DFT results

Formula; Symmetry; Theory; Mean electron mass [m_e]
orthorhombic AlLiS2; Pna21; DFT (r2SCAN); 0.93
cubic PtZrGe; F-43m; DFT (r2SCAN); 1.10
C13H12N4O2; P21/m; r²SCAN+rVV10; 1.90
NaWBr6; C2/c; r²SCAN+U+rVV10; 1.60